Calculated properties

At the r²SCAN level, ordered Se-for-Si substitution (1 per 16 Si sites) in Si [Fd-3m] (neutral Si15Se supercell, space group F-43m, (111)[11-2] shear, all other stress components relaxed) (remark: not checked against measurements; earlier instabilities weren't tested) shows an ideal shear strength (first peak of the true stress) of 7.44 GPa, an engineering shear strain at the peak stress of 35 % and a change in the ideal shear strength from the pure host's of -21.4 %.